Simulation summary

mBEEF run on CoGe₂ [C2/m] (remark: doubtful: it includes the strain energy of another functional's geometry) finished: energy per atom referenced to the I4/mcm structure = -0.53 meV per atom